DFT results

| Compound | Space group | Case | Theory | Remark | Result |
|---|---|---|---|---|---|
| rhombohedral Sn4Pd2Ag | R-3m | on the lattice of AgCu2Sn4 | HSE06 | doubtful | density of states within about 0.2 eV of the Fermi level 0.290 states/eV per atom |
| UPb | P4/mmm | - | PBEsol+SOC | - | density of states within about 0.2 eV of the Fermi level 2.903 states/eV per atom; largest spin moment on one atom 2.361 μB; largest orbital moment on one atom, in size 1.866 μB |
| tetragonal SnAgCs2Br5Cl | I4mm | - | PBEsol | - | density of states within about 0.2 eV of the Fermi level 0.119 states/eV per atom; shear modulus (Hill average) 11.68 GPa; Young's modulus (Hill average) 30.93 GPa; elastic constant C11 42.83 GPa; elastic constant C12 25.89 GPa; elastic constant C13 18.84 GPa |
| tetragonal ZrSc2MgO | P4/mmm | - | HSE06 | - | density of states within about 0.2 eV of the Fermi level 0.487 states/eV per atom |
| rhombohedral perovskite CuLaO3 | - | -3% uniaxial strain along [0001], other dimensions held | HSE06 | - | density of states within about 0.2 eV of the Fermi level 0.156 states/eV per atom |
| orthorhombic AlAgRu3Mo3 | Pmm2 | +3% shear strain between [010] and [001] | PBEsol | - | density of states within about 0.2 eV of the Fermi level 0.952 states/eV per atom; energy relative to the unstrained cell 1.977 meV/atom; shear stress 1.420 GPa |
| orthorhombic Ta2Ti3Zr3N2 | Fmmm | - | HISS | - | density of states within about 0.2 eV of the Fermi level 0.433 states/eV per atom |
| TiZr2N | Immm | - | PBEsol | - | density of states within about 0.2 eV of the Fermi level 0.749 states/eV per atom; mean Fermi velocity 2.964 10⁵ m/s |